formula  symmetry  case  theory  result
CoPd(11-20) slab  P-6m2  film thickness 5.3 Å  PBEsol  electronic density of states near the Fermi level (within about 0.2 eV) 1.388 states/eV per atom; electron spin polarization in an energy window around EF -78.60 %; maximum local spin moment 1.998 Bohr magnetons
Pt2SSe3  P2/m  two-dimensional crystal, 2-layer slab  LDA  valence band maximum below the vacuum level 5.4 eV